## Au(111) bonded to ZrO2(001) (tetragonal zirconia type)
r²SCAN+rVV10 results
remark: this method failed a lab check: a work of adhesion's change between two substrates
work of separation (WoS): 0.56 J/m2
W_adh (upper limit 2 × metal surface energy): 0.56 J/m2
contact angle: 123 degrees